formula	symmetry	theory	result	measured
β-Ca<sub>3</sub>N<sub>2</sub>	-	HSE06	theoretical minimum direct band gap 1.86 eV	Ca3N2 (α, anti-bixbyite, Ia-3): band gap = 1.55 eV
MgInCrS4	Imma	HSE06	theoretical minimum direct band gap 2.68 eV; bandgap calculated with spin–orbit coupling (SOC) 2.48 eV	-
orthorhombic Gd<sub>2</sub>Mo<sub>3</sub>O<sub>12</sub>	-	HSE06	theoretical minimum direct band gap 5.11 eV	-
Bi<sub>3</sub>LaNi<sub>4</sub>O<sub>12</sub>	P1	r2SCANh	theoretical minimum direct band gap 1.69 eV; theoretical density 8.50 g/cc; formation energy ΔE<sub>cp</sub> relative to the most competing phases 46 meV/atom	-
MgZr(PO<sub>4</sub>)<sub>2</sub>·4H<sub>2</sub>O	P-1	HSE06	theoretical minimum direct band gap 6.48 eV	-
Al2SeO6	P42/mnm	HSE06	theoretical minimum direct band gap 3.49 eV; bandgap calculated with spin–orbit coupling (SOC) 3.50 eV	-
Be<sub>2</sub>CuGaTe<sub>4</sub>	I-42m	HSE06	theoretical minimum direct band gap 2.33 eV; bandgap calculated with spin–orbit coupling (SOC) 1.35 eV	-
CClLa<sub>2</sub>N<sub>3</sub>	Cmmm	HSE06	theoretical minimum direct band gap 3.43 eV	-
AgMnBr4	P21/c	HSE06	theoretical minimum direct band gap 0.30 eV	-
Al<sub>3</sub>AsTe<sub>3</sub>	Cm	HSE06	theoretical minimum direct band gap 1.31 eV; bandgap calculated with spin–orbit coupling (SOC) 1.14 eV	-
GaSb	-	HSE06	theoretical minimum direct band gap 0.88 eV	band gap = 0.72 eV (sphalerite, at Γ)
AgInTe<sub>4</sub>Zn<sub>2</sub>	I-42m	HSE06	theoretical minimum direct band gap 1.46 eV	-
N<sub>3</sub>TaTh	Pnma	HSE06	theoretical minimum direct band gap 1.53 eV; bandgap calculated with spin–orbit coupling (SOC) 1.43 eV; theoretical density 11.65 g/cc; formation energy ΔE<sub>cp</sub> relative to the most competing phases -166 meV/atom	-
BeO<sub>2</sub>Zn	I-42d	r2SCANh	theoretical minimum direct band gap 4.34 eV; theoretical density 4.96 g/cc; formation energy ΔE<sub>cp</sub> relative to the most competing phases 46 meV/atom	-
GeNa<sub>2</sub>O<sub>4</sub>Zn	Pc	HSE06	theoretical minimum direct band gap 4.62 eV; bandgap calculated with spin–orbit coupling (SOC) 4.53 eV; theoretical density 3.84 g/cc; formation energy ΔE<sub>cp</sub> relative to the most competing phases -25 meV/atom	-
CdAs2O6	P-31m	HSE06	theoretical minimum direct band gap 4.59 eV; bandgap calculated with spin–orbit coupling (SOC) 4.16 eV	-